Simulation summary

Crystal  System  Functional  Result
gaseous SiMe2(OH)2⁺  doublet, cation of: dihydroxydimethylsilane  ωB97X-D3(BJ)  shortest center-to-ligand Si-C distance 1.834 Å; max. central atom-ligand distance d(Si-C) 2.183 Å; distance between the central Si atom and a coordinating O atom 1.598 Å; C–Si–C angle 99 °; smallest C–Si–O bond angle 99 °; widest angle at silicon between Si–C and Si–O bonds 122 °
gaseous SiCpF3⁺  doublet, cation of: (cyclopentadienyl)trifluorosilane  ωB97X-D3(BJ)  shortest center-to-ligand Si-C distance 1.902 Å; max. central atom-ligand distance d(Si-C) 3.659 Å; distance between the central Si atom and a coordinating F atom 1.562 Å; ∠(Cp–Si–F)_min 84 °; max ∠(Cp–Si–F) 117 °; smallest F–Si–F bond angle 111 °
gaseous SiMe3(nBu)  -  PBE0-D3(BJ)  shortest Si-C bond in the coordination sphere of the central atom 1.876 Å; longest Si-C bond length, centre to ligand 1.882 Å; central Si atomic charge from intrinsic atomic orbitals 1.19 e; QTAIM charge on the central Si 2.84 e
gaseous Si(allyl)F3  name: (allyl)trifluorosilane  ωB97X-D3(BJ)  shortest center-to-ligand Si-C distance 1.842 Å; max. central atom-ligand distance d(Si-C) 3.711 Å; distance between the central Si atom and a coordinating F atom 1.585 Å; F–Si–F angle 107 °; smallest F-Si-allyl angle 94 degrees; largest F-Si-allyl angle 137 degrees